Calculated properties

crystal & theory & result \\
\hline
BP, doped with 10^18.95 cm⁻³ Be, grown at 1100 °C with anion share 0.35 & our DFT code (r²SCAN) & log₁₀(p/cm⁻³) 18.77; acceptor energy level 0.0727 eV; log10 concentration at the solubility limit (at./cm³) 19.35; supersaturation expressed as a chemical potential difference -0.205 eV \\
AlSb containing 10^18.5 Zn atoms/cm³, grown at 400 °C and anion richness 0.67 (0 = anion-poor, 1 = anion-rich) & VASP (PBEsol with hybrid band edges) & log₁₀(p/cm⁻³) 18.45; acceptor energy level 0.0335 eV; supersaturation expressed as a chemical potential difference -0.0623 eV \\
SnS containing 10^19.6 Na atoms/cm³, grown at 500 °C and anion richness 0.98 (0 = anion-poor, 1 = anion-rich) & VASP (PBEsol) & log₁₀(p/cm⁻³) 19.81; base-10 logarithm of the compensating charge per cubic centimeter 12.71; supersaturation expressed as a chemical potential difference -0.304 eV \\
4H polytype of SiC containing 10^20.25 Al dopant atoms/cm³ after growth at 2200 °C with anion share 1 & HSE06 defect energies in mass action & log₁₀(p/cm⁻³) 19.29; base-10 logarithm of the compensating charge per cubic centimeter 17.41; supersaturation expressed as a chemical potential difference -0.0486 eV \\